Calculated properties

R-3m CsICl2(10-11) on Pa-3 RuTe2(110) / r2SCAN+rVV10 with HSE06 band edges / valence offset (film less substrate) -1.13 eV / conduction offset (film less substrate) 1.38 eV